Calculated properties

Within r2SCAN meta-GGA, Sc2Te (Immm) is found to have a formation energy of -0.9 eV/atom.
Within r²SCAN+U, monoclinic Fe2(SO4)3 is found to have an electron density of states mass of 18 m_e, an effective density of conduction states at 300 K of 1.9e+21 per cm³, a distance to the next conduction band of its spin of 0.00 eV, a distance to the conduction bottom of the other spin of 0.04 eV, a hole mass of 14 m_e and a hole density of states mass of 10 m_e.
CaLa2In3 (P-3m1) was studied in r2SCAN meta-GGA, where its colour CIELAB (L*) equals 84, its colour CIELAB (a*) equals -3, its colour CIELAB (b*) equals 2 and its colour CIELAB (C*) equals 4.
Within r²SCAN+U+rVV10, Co3Si2O5(OH)4 (P31m) is found to have a magnetic moment of 0.0 μB/atom.